DFT results

Compound  Symmetry  System  Functional  Remark  Result
rhombohedral BaBiO<sub>3</sub>  -  point defect Lu<sub>Ba</sub>, substitution level 1/6  HSE06  -  substitution energy -1.30 eV
MgCd<sub>3</sub>Hg<sub>3</sub>Te<sub>7</sub>  Cm  point defect Te<sub>Hg</sub><sup>0</sup> (site 3 of 3), 42-atom simulation cell, with respect to the elemental phases  LDA  doubtful: it includes the strain energy of another functional's geometry  formation energy E<sub>f</sub> 1.60 eV
FeIr<sub>2</sub>  P-3m1  point defect Ru<sub>Fe</sub>, substitution level 1/9  r2SCAN  -  substitution energy 0.33 eV
CuBiSF<sub>2</sub> (100) surface  Cmcm  slab thickness = 3.8 Å  r2SCAN  -  electron affinity (EA) 3.13 eV
In<sub>8</sub>Al<sub>15</sub>GeP<sub>24</sub>  R3  -  PBEsol  -  theoretical maximum gap around the Fermi energy 1.232 eV; theoretical energy gap between occupied and unoccupied states 0.000 eV
Co<sub>8</sub>PdS<sub>8</sub>  I4/mmm  point defect Sn<sub>Co</sub>, substitution level 1/16  HSE06  doubtful: the cell isn't fully relaxed  density of states N(E) averaged over approximately E<sub>F</sub> ± 0.4 eV 0.255 states/eV per atom
In<sub>2</sub>Sn<sub>7</sub> (10-10) surface  P-31m  slab thickness = 14.8 Å  PBEsol  -  density of states N(E) averaged over approximately E<sub>F</sub> ± 0.2 eV 0.471 states/eV per atom
BiSb2As5Te6  Pm  -  HSE06  -  heat of formation 0.00 eV per atom